Computed values

Crystal; Symmetry; Theory; Hole polaron effective mass [m0]
scheelite-type ScVO4; I41/a; DFT-r2SCAN; 7.4
SrLaCuTe3; Cmcm, #63; r²SCAN+rVV10 and r²SCAN; 1.1
ScPSe2S2; P-1; r²SCAN+rVV10 and r²SCAN; 1.6
Zn2Ti3O8; C2/m, #12; DFT-r2SCAN; 5.4
ordered Mg0.25Cd0.25Zn0.5Te; I-42m, #121; r²SCAN+rVV10 and r²SCAN; 0.60
ReTe2; P-1, #2; r²SCAN+rVV10 and r²SCAN; 0.65
La4N2S3; C2/m, #12; r²SCAN+rVV10 and r²SCAN; 3.0
AlSiO3(OH); P21/c; DFT-r2SCAN; 9.5
CuPS3; C2/m, #12; DFT-r2SCAN; 1.9
Bi3SbO7; P-1, #2; DFT-r2SCAN; 9.7
Sc2GeTe4; C2/m, #12; r²SCAN+rVV10 and r²SCAN; 0.60
Mg2AlVO6; R3; DFT-r2SCAN; 5.5
Cu4Ga3AlSe8; P1; DFT-r2SCAN; 0.56
Ca5TeSe4; I4/m; r²SCAN+rVV10 and r²SCAN; 0.94
Pd2GeO6; C2/m, #12; r²SCAN+rVV10 and r²SCAN; 3.9
MgGa2O4; R3m, #160; DFT-r2SCAN; 13
Ag2MgSnTe4; I-4, #82; r²SCAN+rVV10 and r²SCAN; 0.39
La3Al5O12; Ia-3d, #230; DFT-r2SCAN; 6.5
ScNbO4; I4_1/a, #88; DFT-r2SCAN; 6.3
BiTaO4; Pnc2, #30; DFT-r2SCAN; 3.6
CuAlGeSe4; I-4, #82; DFT-r2SCAN; 0.87
orthorhombic Sr2Ge; Pnma; DFT-r2SCAN; 0.52
La3CuSiSe7; P6_3, #173; r²SCAN+rVV10 and r²SCAN; 1.6
MgGa2S4; I-4, #82; DFT-r2SCAN; 2.2